Simulation summary

r²SCAN+U+rVV10 predicts that K2VO(SeO4)2 (space group No. 9) (remark: the magnetic order is undecided) has a magnetic moment of 0.07 μ_B/atom.